Calculated properties

Formula  System  Functional  Remark  Gibbs energy of the transition state relative to the separated reactants (Sn-O breaks, 25 °C) [kJ/mol]
aqueous cleavage of the Sn-O bond of Sn(CH3)2(OH)-OSn(OH)2CH3 (a cluster model of a tin-oxo resist) by water  3 extra explicit H2O, pure water, hydrolysis reaction  LC-ωPBE-D3(BJ)/SMD//B3LYP-D4  this method missed its lab check; no saddle was found, so a constrained structure stands in for it; includes the metal's uptake of water; the metal may hold too few waters; forms with a further bridge, which can be much lower, were left out  21.9